Calculated properties

Ca1 O6 Sn1 Te1 (#149), [1-100] axis strained uniaxially by +3% by MACE-MPA-0 (machine-learned potential) -> volume per atom 14.1 Å3/atom
ordered Ga0.8Al0.2P0.4As0.6 (#44) by PET-MAD-S 1.6 (machine-learned potential) -> volume per atom 21.8 Å3/atom
Fe1 Mn5 (#8), (100) in-plane biaxial strain of +0.8% by PBEsol -> volume per atom 10.3 Å3/atom
Cu1 La2 O1 P2 (#12) by r²SCAN -> volume per atom 20.1 Å3/atom